DFT results

* W3Ag in P2/m, at 7.5 GPa: EAM (force field) mean atomic volume 16.2 Å³ per atom
* VHfO4 in P21, no. 4: CHGNet 0.3.0 (machine-learned potential) (remark: doubtful: it relaxed to a cell whose proportions differ from the given one's by over 8%) mean atomic volume 11.4 Å³ per atom
* SnSi2O6 in C222, no. 21, +3% biaxial strain in the (001) plane: rigid-ion Morse (force field) mean atomic volume 17.1 Å³ per atom
* Al3Cu in P4/mmm, no. 123: PET-OMat-S (machine-learned potential) mean atomic volume 14.9 Å³ per atom